Formula; Case; Functional; Remark; Result
Si–O bond cleavage in Si(OH)F2-OSiH3 (a cluster model of SiO2) by F⁻ in aqueous solution; 1 further explicit water, etchant at 1 mol/L, associative path; ωB97M-V/SMD//B3LYP-D4; "this method missed its lab check; with so few waters the separated reactants lie too high, so the etchant seems too reactive"; "electronic energy of the reactant complex relative to the separated reactants -58.4 kJ/mol; electronic energy of the first transition state relative to the separated reactants (Si-F forms) -58.8 kJ/mol; electronic energy of the intermediate relative to the separated reactants (adduct) -108.3 kJ/mol; electronic energy of the second transition state relative to the separated reactants (Si-O breaks and H transfer) -17.6 kJ/mol; electronic energy of the product complex relative to the separated reactants -102.9 kJ/mol"
the aqueous cleavage of the Si-O bond of Si(OH)-O at a bridgehead of the cage Si(OSiH2O)3SiH (a cluster model of SiO2) by HF with H3O⁺; 3 further explicit waters, etchant at 1 mol/L, its parts already together, associative path; ωB97M-V/SMD//B3LYP-D4; this method missed its lab check; "electronic energy of the reactant complex relative to the separated reactants -33.9 kJ/mol; electronic energy of the first transition state relative to the separated reactants (Si-F forms and H transfer) -11.4 kJ/mol; electronic energy of the intermediate relative to the separated reactants (adduct) -28.1 kJ/mol; electronic energy of the second transition state relative to the separated reactants (Si-O breaks and H transfer) -26.9 kJ/mol; electronic energy of the product complex relative to the separated reactants -60.5 kJ/mol"
aqueous cleavage of the Si-Si bond of SiH3-SiH3 (a cluster model of silicon) by HF with acetic acid; 3 extra explicit H2O, [preassociated etchant] = 1 M, direct route, no adduct; ωB97M-V/SMD//B3LYP-D4; this method missed its lab check; "electronic energy of the reactant complex relative to the separated reactants -21.6 kJ/mol; electronic energy of the transition state relative to the separated reactants (Si-F forms, Si-Si breaks and 4 H transfers) 68.2 kJ/mol; electronic energy of the product complex relative to the separated reactants -111.8 kJ/mol"
HCl-assisted H2O2 oxidation of the Si-Si bond of the Si model cluster Si(OH)3-SiH3 in aqueous solution; microsolvated by 3 additional waters, 1 M etchant with its components preassociated, oxidation via a stepwise route; ωB97M-V/SMD//B3LYP-D4; this method missed its lab check; "electronic energy of the reactant complex relative to the separated reactants -46.6 kJ/mol; electronic energy of the first transition state relative to the separated reactants (Si-O forms) 6.3 kJ/mol; electronic energy of the first intermediate relative to the separated reactants (adduct) 2.4 kJ/mol; electronic energy of the second transition state relative to the separated reactants (H transfer) 3.2 kJ/mol; electronic energy of the second intermediate relative to the separated reactants (adduct) -5.6 kJ/mol; electronic energy of the third transition state relative to the separated reactants (Si-O forms, Si-Si breaks, O-O breaks and H transfer) 34.5 kJ/mol"
cleavage of the Zr–O bond by HF in water for the ZrF3-OZr(OH)3 cluster model of ZrO2; 3 additional explicit waters, etchant concentration 1 mol/L, via initial coordination of the entering group to the metal; ωB97M-V/SMD//B3LYP-D4; "this method missed its lab check; includes the metal's uptake of water; the metal may hold too few waters; forms with a further bridge, which can be much lower, were left out"; "electronic energy of the reactant complex relative to the separated reactants -167.0 kJ/mol; electronic energy of the first transition state relative to the separated reactants (Zr-F forms and H transfer) -126.3 kJ/mol; electronic energy of the intermediate relative to the separated reactants (with the bond whole and a new group other than water on the metal) -218.6 kJ/mol; electronic energy of the second transition state relative to the separated reactants (Zr-O breaks) -160.3 kJ/mol; electronic energy of the product complex relative to the separated reactants -169.7 kJ/mol"
aqueous cleavage of the Si-N bond of Si(NH2)2-NH in the ring Si(NH2)2NH(SiH2NH)2 (a cluster model of silicon nitride) by water; model with 3 extra explicit waters, reacting associatively in pure water; ωB97M-V/SMD//B3LYP-D4; this method missed its lab check; "electronic energy of the reactant complex relative to the separated reactants -41.2 kJ/mol; electronic energy of the first transition state relative to the separated reactants (Si-O forms) 26.2 kJ/mol; electronic energy of the first intermediate relative to the separated reactants (adduct) -66.4 kJ/mol; electronic energy of the second transition state relative to the separated reactants (H transfer) -20.0 kJ/mol; electronic energy of the second intermediate relative to the separated reactants (adduct) -28.1 kJ/mol; electronic energy of the third transition state relative to the separated reactants (Si-N breaks and H transfer) -22.0 kJ/mol"
HF/H3O⁺ pathway for Si–N cleavage of the SiO_xN_y model cluster Si(OSiH3)3-NHSiH3 in water; associative route in 1 M pre-associated etchant with 3 extra explicit solvent waters; ωB97M-V/SMD//B3LYP-D4; this method missed its lab check; "electronic energy of the reactant complex relative to the separated reactants -41.9 kJ/mol; electronic energy of the first transition state relative to the separated reactants (Si-F forms and 2 H transfers) -41.1 kJ/mol; electronic energy of the intermediate relative to the separated reactants (adduct) -93.4 kJ/mol; electronic energy of the second transition state relative to the separated reactants (Si-N breaks) -69.2 kJ/mol; electronic energy of the product complex relative to the separated reactants -116.8 kJ/mol"
the aqueous cleavage of the Si-O bond of SiF3-OSiF3 (a cluster model of SiO2) by HF; 3 further explicit waters, etchant at 1 mol/L, associative path; ωB97M-V/SMD//B3LYP-D4; this method missed its lab check; "electronic energy of the reactant complex relative to the separated reactants -31.8 kJ/mol; electronic energy of the first transition state relative to the separated reactants (Si-F forms and 2 H transfers) -30.2 kJ/mol; electronic energy of the first intermediate relative to the separated reactants (adduct) -79.4 kJ/mol; electronic energy of the second transition state relative to the separated reactants (Si-O forms) -68.0 kJ/mol; electronic energy of the second intermediate relative to the separated reactants (adduct) -86.0 kJ/mol; electronic energy of the product complex relative to the separated reactants -66.8 kJ/mol"
HF-mediated hydrolysis of the Si–Br bond on halogen-etched silicon in aqueous media (cluster model: Si(SiH3)3–Br); microsolvated by 3 extra waters, 1 mol/L etchant, associative route; ωB97M-V/SMD//B3LYP-D4; this method missed its lab check; "electronic energy of the reactant complex relative to the separated reactants -30.7 kJ/mol; electronic energy of the intermediate relative to the separated reactants (adduct) -43.4 kJ/mol; electronic energy of the second transition state relative to the separated reactants (Si-Br breaks and 2 H transfers) -35.9 kJ/mol; electronic energy of the product complex relative to the separated reactants -46.2 kJ/mol"
Ge-Ge bond-breaking step in germanium etching by aqueous F⁻ (cluster model GeHF2-GeH3); microsolvated by 3 extra waters, 1 mol/L etchant, associative route; ωB97M-V/SMD//B3LYP-D4; this method missed its lab check; "electronic energy of the reactant complex relative to the separated reactants -28.0 kJ/mol; electronic energy of the first intermediate relative to the separated reactants (adduct) -63.2 kJ/mol; electronic energy of the second transition state relative to the separated reactants (Ge-O forms) -6.7 kJ/mol; electronic energy of the second intermediate relative to the separated reactants (adduct) -16.0 kJ/mol; electronic energy of the third transition state relative to the separated reactants (Ge-Ge breaks) 62.5 kJ/mol; electronic energy of the third intermediate relative to the separated reactants (with the bond broken and a new group on the center) 45.6 kJ/mol"
Si–O bond scission in aqueous Si(OSiH3)2F-OSiH3, a molecular model of SiO2, by H2O with the aid of H3PO4; microsolvated by 3 extra waters, 1 mol/L etchant, associative route; ωB97M-V/SMD//B3LYP-D4; this method missed its lab check; "electronic energy of the reactant complex relative to the separated reactants -35.6 kJ/mol; electronic energy of the first transition state relative to the separated reactants (Si-O forms) -16.2 kJ/mol; electronic energy of the first intermediate relative to the separated reactants (adduct) -22.8 kJ/mol; electronic energy of the second transition state relative to the separated reactants (H transfer) -6.0 kJ/mol; electronic energy of the second intermediate relative to the separated reactants (adduct) -15.3 kJ/mol; electronic energy of the third transition state relative to the separated reactants (H transfer) -3.4 kJ/mol"
Si–N bond-breaking reaction between HF2⁻ and Si(OH)2-NH in the Si3N4 model ring Si(OH)2NH(SiH2NH)3 under aqueous conditions; microsolvated by 3 extra waters, 1 mol/L etchant, associative route; ωB97M-V/SMD//B3LYP-D4; this method missed its lab check; "electronic energy of the reactant complex relative to the separated reactants -51.3 kJ/mol; electronic energy of the first transition state relative to the separated reactants (Si-F forms) -38.6 kJ/mol; electronic energy of the first intermediate relative to the separated reactants (adduct) -50.5 kJ/mol; electronic energy of the second transition state relative to the separated reactants (2 H transfers) -21.7 kJ/mol; electronic energy of the second intermediate relative to the separated reactants (adduct) -71.3 kJ/mol; electronic energy of the third intermediate relative to the separated reactants (adduct) -71.2 kJ/mol"